First-principles data

2H-NbS₂ (space group P6₃/mmc), (0001) plane strained biaxially by +1.2% / BEEF-vdW / volume: 21 Å³ per atom
PbTi₂O₅ (space group Pmmn) / r2SCAN meta-GGA (remark: without LO-TO splitting) / highest zone-center phonon: 870 cm⁻¹
Ta₂O₅ (space group C2/m), at 12 GPa / r2SCAN meta-GGA / lowest optical phonon at the zone centre (negative if imaginary): -155.8 cm⁻¹ / mean electronic relative permittivity: 4.890 / long-wavelength refractive index (mean over directions): 2.211; vs measured: Ta2O5 (phase not stated) at ambient pressure: electronic permittivity = 4.84 (from refractive index squared), refractive index = 2.24 (single crystal, at 514.5 nm)
Mg2Hg2ZnSe5 (space group R3m) / PET-OMat-S (machine-learned potential) / volume: 28 Å³ per atom
Hf₂ZrSnSe₈ (space group P3m1) / r2SCAN+D3(BJ) / volume: 26 Å³ per atom
SnZnSeTe (space group P6₃mc) / HSE06 hybrid DFT / calculated smallest direct gap: 1.304 eV
Y₂LaGaN (space group P4/mmm) / OFR2 / volume: 22 Å³ per atom
W2NiAl3 (space group R-3m) / r2SCAN+rVV10 / volume: 14 Å³ per atom
SrTiSb (space group I4/mmm), -0.5% biaxial strain in the (110) plane / DFT (PBEsol) / lowest optical phonon at the zone centre (negative if imaginary): 81.10 cm⁻¹
MgHg₂ZnSe₄ (space group R3m) / HISS / elastic constant C13: 38.16 GPa / elastic constant C33: 96.42 GPa / elastic constant C44: 17.11 GPa / Poisson's ratio (Hill average): 0.344 / longitudinal speed of sound in a polycrystal: 3.623 km/s / transverse speed of sound in a polycrystal: 1.765 km/s
CdSb₂S₄ (space group C2/m) / HSE06+D3(BJ) / bulk modulus: 36 GPa
Cs4K2Rb2SeS3 (space group Fmm2) / HISS / bulk modulus: 16 GPa
In₃GaSb₂ (space group P3̄m1) / r2SCAN meta-GGA / density of states within about 0.4 eV of the Fermi level: 0.352 states/eV per atom / highest zone-centre vibration of the computed cell: 115.0 cm⁻¹ / energy of mixing from In2Sb and Ga2Sb in the P63/mmc structure: 11.30 meV/atom
Cu₃Co₄Ge₂ (space group P3̄m1) / DFT (PBEsol) / density: 9.462 g/cm³ / mean distance to the nearest neighbour: 2.399 Å / lattice constant a: 3.958 Å / lattice constant c: 7.393 Å / mean distance from the Cu site to its 8 nearest neighbours: 2.438 Å
ScGaAlN₃ (space group P3m1), (0001) plane strained biaxially by +1.5% / r2SCAN meta-GGA / lattice constant a: 3.072 Å / lattice constant c: 7.309 Å / density: 5.106 g/cm³ / mean distance to the nearest neighbour: 2.127 Å / shortest distance from Al to its first shell of neighbours: 2.099 Å / longest distance from Al to its first shell of neighbours: 2.104 Å
ZrS₃ (space group P2₁/m), -3.6% biaxial strain in (001), no Poisson relaxation / DFT-LDA / energy relative to the unstrained cell: 29.22 meV/atom / mean in-plane stress, positive in tension: -7.220 GPa